Simulation summary

Crystal & Space group & Case & Theory & Remark & Formation enthalpy [eV] \\
\hline
HfTi$_7$N$_8$ & Cmmm, #65 & neutral vacant Ti site (site 3 of 4), 32 atoms per supercell, pure elements as reference & SOGGA & doubtful: it includes the strain energy of another functional's geometry & 3.70 \\
SnGeSi8 & P1 & neutral Ge-on-Si antisite (site 6 of 8), 30-atom cell, from the pure elements & TM & doubtful: it includes the strain energy of another functional's geometry & 0.00 \\
Hf$_5$Ti$_3$C$_8$ & P1, #1 & neutral vacant C site (site 7 of 8), 48 atoms per supercell, pure elements as reference & MACE-MPA-0 (machine-learned potential) & - & 0.72 \\
Mg$_6$ZnAl & C2/m, #12 & neutral Zn interstitial, 32 atoms per supercell, pure elements as reference & r2SCAN & - & 0.91 \\
Hf$_5$Mo$_5$Ge$_6$ & P321, #150 & neutral vacant Mo site (14-fold site), 32 atoms per supercell, pure elements as reference & MACE-MPA-0 (machine-learned potential) & - & 0.64 \\
HfRh$_6$SiP$_3$ & P$\bar{6}$, #174 & neutral vacant P site, 33 atoms per supercell, pure elements as reference & PET-OMAD-S (machine-learned potential) & doubtful & 2.74 \\
BePbZn6S8 & Cm & neutral S vacancy (site 3 of 8), 32-atom cell, from the pure elements & PBEsol & - & 1.79 \\
TaRhP & P31m, #157 & neutral antisite Rh on the P sublattice (9-fold site), 27 atoms per supercell, pure elements as reference & HSE06 & doubtful: it includes the strain energy of another functional's geometry & 1.83 \\
InAlN2 & Pmn21 & neutral N vacancy (site 2 of 4), 32-atom cell, from the pure elements & r2SCAN & - & 2.45 \\
CsCaP & P4/nmm, #129 & neutral P interstitial, 48 atoms per supercell, pure elements as reference & PBEsol & - & 0.70 \\
Cd$_3$HgZnS$_5$ & P1, #1 & neutral vacant Cd site (site 3 of 3), 30 atoms per supercell, pure elements as reference & optB88-vdW & doubtful: it includes the strain energy of another functional's geometry & 3.63 \\
LaZn5Ga7 & C2 & neutral Zn vacancy (next to 7 Ga and 3 Zn), 26-atom cell, from the pure elements & HSE06 & doubtful: it includes the strain energy of another functional's geometry & -0.27 \\